Calculated properties

Calculations on TaNbAl6 (C2/m) with DFT-PBEsol yield an a of 9.353 angstrom, a b-axis lattice constant of 3.828 angstrom and a unit-cell parameter c of 7.649 angstrom.
Calculations on Ge substituting for Al in a sheet of AlS (1 in 18) with DFT (r2SCAN) yield an a of 3.560 angstrom, a distance between the outermost atomic planes of 4.753 angstrom, an average distance from the dopant site to its 4 nearest neighbors of 2.383 angstrom and a per-atom area change ΔA/A$_0$ of -0.987 %.
Calculations on MnFe$_3$ (Cmmm) with DFT-PBE yield an a of 2.806 angstrom, a b-axis lattice constant of 3.990 angstrom and a unit-cell parameter c of 8.043 angstrom.
With DFT (r2SCAN), we obtain for RuAl$_2$ (I4/mmm) an a of 3.122 angstrom and a unit-cell parameter c of 8.440 angstrom.
With DFT-PBE, we obtain for a substitutional C impurity at the N site ($\mathrm{C_{N}}$) (site 10 of 16) in Si$_5$Ge$_7$N$_{16}$ (P1) (1 in every 16 substituted) an a of 5.889 angstrom, a b-axis lattice constant of 8.131 angstrom, a unit-cell parameter c of 8.125 angstrom, an average distance from the dopant site to its 3 nearest neighbors of 1.878 angstrom and a relative change in mean atomic volume of 1.219 %.
Calculations on PbSnSTe (Pmmn) with DFT (r2SCAN) yield an a of 4.343 angstrom, a b-axis lattice constant of 6.223 angstrom, a unit-cell parameter c of 8.730 angstrom, a ρ of 6.834 g/cm³, a mean distance to the closest neighbouring atom of 2.978 angstrom and a shortest nearest-neighbor distance of 2.858 angstrom.
Calculations on a substitutional B impurity at the C site ($\mathrm{B_{C}}$) in hexagonal tungsten carbide (P$\bar{6}$m2) (-1.5% biaxial strain in the (0001) plane, 1/18 doping) with DFT-PBEsol yield an a of 2.858 angstrom, a unit-cell parameter c of 2.855 angstrom, an average distance from the dopant site to its 6 nearest neighbors of 2.197 angstrom and a relative change in mean atomic volume of 0.282 %.
With DFT (r2SCAN), we obtain for a substitutional W impurity at the Nb site ($\mathrm{W_{Nb}}$) in VNbO$_4$ (I4$_1$md) (with 25% tungsten) an a of 6.627 angstrom, a unit-cell parameter c of 5.998 angstrom, an average distance from the dopant site to its 6 nearest neighbors of 1.940 angstrom and a relative change in mean atomic volume of -0.331 %.
Calculations on a substitutional Ga impurity at the Si site ($\mathrm{Ga_{Si}}$) in SiC (silicon carbide) (R$\bar{3}$m) (with 12.5% gallium) with DFT-PBE yield an a of 3.106 angstrom, a unit-cell parameter c of 16.22 angstrom, an average distance from the dopant site to its 3 nearest neighbors of 2.026 angstrom and a relative change in mean atomic volume of 1.778 %.
With DFT-PBEsol, we obtain for a substitutional Ge impurity at the P site ($\mathrm{Ge_{P}}$) in InPS$_4$ (C2) (+0.75% biaxial strain in the (100) plane, 1/5 doping) an a of 8.001 angstrom, a b-axis lattice constant of 9.020 angstrom, a unit-cell parameter c of 5.627 angstrom, an average distance from the dopant site to its 4 nearest neighbors of 2.217 angstrom and a relative change in mean atomic volume of -0.045 %.
With DFT-PBE, we obtain for a substitutional Ga impurity at the Pt site ($\mathrm{Ga_{Pt}}$) (next to 8 Al, 2 Cu, 1 Ni and 3 Pt) in Pt$_2$NiCuAl$_4$ (C2) (1 in every 8 substituted) an a of 6.019 angstrom, a b-axis lattice constant of 11.96 angstrom, a unit-cell parameter c of 3.075 angstrom, an average distance from the dopant site to its 14 nearest neighbors of 2.827 angstrom and a relative change in mean atomic volume of 0.532 %.
Calculations on NaMo$_3$Se$_3$ (P6$_3$/m) with DFT (r2SCAN) yield an a of 8.779 angstrom and a unit-cell parameter c of 4.487 angstrom. When it is measured, a = 8.655, c = 4.485 Å (Tl2Mo6Se6 type, single crystal, X-ray diffraction).